Simulation summary

1. Bi1 La1 N2 in C2/c: HSE06 calculated least direct gap 1.36 eV
2. La1 N1 O3 W1 in Cc: r2SCAN+rVV10 magnetic moment 0.0 μB/atom